Calculated properties

Task: estimate the DFT (r2SCAN) result for MgMn2AlGe2 (P4mm).
Answer: states at the Fermi level per eV per atom of its element (Mn 3d) 0.61, states at the Fermi level per eV per atom of its element (Al 3p) 0.18, states at the Fermi level per eV per atom of its element (Ge 4s) 0.020 and states at the Fermi level per eV per atom of its element (Ge 4p) 0.13

Task: estimate the r2SCAN+rVV10 result for C4H16N2O8S2Zn (C2/m).
Answer: elastic constant (C44) 9.2 GPa, elastic constant (C55) 9.1 GPa, elastic constant (C66) 3.3 GPa, elastic constant (C15) 8.8 GPa, elastic constant (C25) -0.7 GPa and elastic constant (C35) -1.1 GPa